formula & symmetry & system & method & remark & result \\
\hline
TiNCl2(a) → TiCl2(a) + N(a) step on the TiN(100) slab with a terminating layer of N and Ti atoms & - & - & harmonic transition-state theory on rev-vdW-DF2 & this method missed its lab check on barriers & log₁₀ of the forward rate constant k_f (s⁻¹) at 200 °C -17.1; log₁₀ of the forward rate constant k_f (s⁻¹) at 300 °C -11.8; log₁₀ of the forward rate constant k_f (s⁻¹) at 400 °C -8.2; 300 °C reverse rate constant per site at unit coverages, log10(k/s⁻¹) 11.3 \\
L12 NbZn3 & Pm-3m & r2SCAN structure & r2SCAN + spin-orbit coupling & - & average carrier speed at the Fermi level 6.49 ×10⁵ m/s \\